Calculated properties

When ordered Fe₃Ga₀.₅Al₀.₅ (P4/mmm, No. 123) is calculated with r2SCAN meta-GGA, the lattice constant a is 3.631 Å and the lattice constant c is 7.326 Å. When a neutral Y-on-Ba antisite defect (YBa) (site 2 of 2) in Ba₂LaYSe₄ (P2/m, No. 10) (32-atom cell, chemical potentials of the pure elements) is calculated with DFT (PBEsol), the formation energy is 0.78 eV. When a neutral vacancy on the Y sublattice (VY) in YZn₃P₃ (P6₃/mmc, No. 194) (supercell of 42 atoms) is calculated with r2SCAN meta-GGA, the mean outward shift of the defect site's first shell of neighbours is 0.040 Å and the largest shift of a host atom is 0.527 Å. When a Fe dopant on a Ni site (FeNi) (site 2 of 3) in MgHf₂Ni₉ (C2/m, No. 12) (sublattice concentration 1/27) is calculated with MACE-MPA-0 (machine-learned potential), the substitution energy is 0.18 eV. We ran WC on Nb2TiGe2 (P4/mbm) and found that its density of states within about 0.4 eV of the Fermi level is 0.435 states/eV per atom. We ran r2SCAN meta-GGA on NbIrCo₄ (F-43m, No. 216) and found that its density of states within about 0.4 eV of the Fermi level is 0.961 states/eV per atom, its spin polarisation near the Fermi level is -59.75 % and its largest spin moment on one atom is 1.946 μB. We ran HSE06 hybrid DFT on the (101) surface plane of Ta₃WMn₂ (P4/mmm, No. 123) (11.7 Å thick film) and found that its density of states within about 0.2 eV of the Fermi level is 0.366 states/eV per atom, its spin polarisation near the Fermi level is 24.01 % and its largest spin moment on one atom is 4.357 μB. When Cs₂InBr₅ (I4mm, No. 107) is calculated with r2SCAN meta-GGA, the elastic constant C44 is 5.22 GPa, the Poisson's ratio (Hill average) is 0.316, the longitudinal speed of sound in a polycrystal is 2.022 km/s, the transverse speed of sound in a polycrystal is 1.048 km/s and the elastic Debye temperature is 100.4 K. When the (010) surface plane of HfNb₂Sn (P2₁/m, No. 11) (7.2 Å thick film) is calculated with r2SCAN meta-GGA, the mean distance to the nearest neighbour is 2.798 Å, the distance between the film's outermost nuclei is 6.257 Å and the shortest distance between two atoms is 2.742 Å. We ran r2SCAN meta-GGA on Cd₃Zn₅S₅Se₃ (Pm, No. 6) and found that its calculated widest gap near the Fermi level is 1.573 eV and its calculated gap between filled and empty levels is 1.573 eV. When Ir substituting for Co in CaCoGa4 (P21/m) (1 in 4) is calculated with r2SCAN meta-GGA, the density of states within about 0.4 eV of the Fermi level is 0.468 states/eV per atom. We ran WC on the (100) surface plane of WRuNi₂ (I4/mmm, No. 139) (7.3 Å thick film) and found that its density of states within about 0.2 eV of the Fermi level is 1.072 states/eV per atom. When a Co dopant on a Si site (CoSi) (site 2 of 2) in Pd₂Si (palladium silicide) (P31m, No. 157) (sublattice concentration 1/9) is calculated with r2SCAN meta-GGA, the density of states within about 0.4 eV of the Fermi level is 0.322 states/eV per atom, the spin polarisation near the Fermi level is -8.45 %, the net spin moment of the cell is 2.661 μB and the largest spin moment on one atom is 2.200 μB. When a B dopant on a N site (BN) (4-fold site) in Hf₄N₅ (I4/m, No. 87) (sublattice concentration 1/20) is calculated with r2SCAN meta-GGA, the lattice constant a is 7.223 Å, the lattice constant c is 4.404 Å, the mean distance from the doped site to its 4 nearest neighbours is 2.276 Å and the change in volume per atom is 1.688 %. We ran LDA (VWN) on a Cd dopant on an Al site (CdAl) in A15 triniobium aluminide (25% Cd-doped) and found that its density of states within about 0.4 eV of the Fermi level is 1.226 states/eV per atom. When Mg2TaN3 (C2/c) is calculated with DFT (PBEsol), the formation energy is -1.18 eV per atom. When the (010) surface plane of HfTiV₂O₈ (Cmmm, No. 65) (9.9 Å thick film) is calculated with r2SCAN meta-GGA, the net magnetic moment is 0.17 μB per atom. We ran HSE06 hybrid DFT on the (11-20) surface plane of TaTi₂SiC₄ (P3m1, No. 156) (4.9 Å thick film) and found that its work function is 3.92 eV. When the (100) surface plane of TaNiP (Pnma, No. 62) (6.0 Å thick film) is calculated with PET-OMat-S (machine-learned potential), the surface energy is 2.33 J/m². We ran vdW-DF-cx on La₂RuZn₃ (R-3m, No. 166) and found that its density of states within about 0.4 eV of the Fermi level is 0.791 states/eV per atom. As measured, TiSi2 (Fddd) has a work function of 4 eV (approximate mid-value of reported values). We ran r2SCAN meta-GGA on the (0001) surface of C40 TiSi2 (P6222) (6.5 Å film) and found that its work function is 3.75 eV. When BaHfSe₃ (Cmcm, No. 63) is calculated with HLE16, the hole mass (harmonic mean over directions) is 0.997 m_e. When the (0001) surface plane of Ti₃In₂ (R-3m, No. 166) (4.9 Å thick film) is calculated with r2SCAN meta-GGA, the density of states within about 0.2 eV of the Fermi level is 1.017 states/eV per atom, the spin polarisation near the Fermi level is 10.42 % and the largest spin moment on one atom is 1.188 μB. We ran HSE06 hybrid DFT on a neutral vacancy on the Fe sublattice (VFe) (site 4 of 4) in Fe₄Co₅Ni₇ (P2/m, No. 10) (supercell of 32 atoms) and found that its density of states within about 0.4 eV of the Fermi level is 0.278 states/eV per atom, its spin polarisation near the Fermi level is -28.92 %, its net spin moment of the cell is 51.69 μB and its largest spin moment on one atom is 3.344 μB. We ran MACE-MPA-0 (machine-learned potential) on the (001) surface plane of CrAl₂ (I4₁/amd, No. 141) (17.3 Å thick film) and found that its surface energy is 1.48 J/m². When Cs2TaBr2Cl2I2 (Fmmm) is calculated with MACE-MPA-0 (machine-learned potential), the formation energy is -1.49 eV per atom. When a neutral As-on-Al antisite defect (AsAl) (next to 1 N) in Al₄NPAs₂ (Pmm2, No. 25) (32-atom cell, chemical potentials of the pure elements) is calculated with r2SCAN meta-GGA, the formation energy is 2.66 eV. When Cu substituting for Zn in TiZnIn2 (P4/mmm) (1 in 8) is calculated with DFT (PBEsol), the substitution energy is -0.09 eV. We ran DFT (PBEsol) on the (101) surface plane of L10 VPt (19.8 Å thick film) and found that its surface energy is 2.50 J/m². We ran r2SCAN meta-GGA on a neutral vacancy on the Te sublattice (VTe) (site 5 of 10) in Ge₄Bi₃InTe₁₀ (Pm, No. 6) (36-atom cell, chemical potentials of the pure elements) (remark: doubtful: it includes the strain energy of another functional's geometry) and found that its formation energy is 1.28 eV. We ran DFT (PBEsol) on the (010) surface plane of HNiOCl (R3m, No. 160) (8.1 Å thick film) and found that its net magnetic moment is 0.50 μB per atom. When the (100) surface plane of Ru₂CuAl₆ (C2/m, No. 12) (12.5 Å thick film) is calculated with r2SCAN meta-GGA, the mean distance to the nearest neighbour is 2.563 Å, the distance between the film's outermost nuclei is 11.25 Å and the shortest distance between two atoms is 2.485 Å.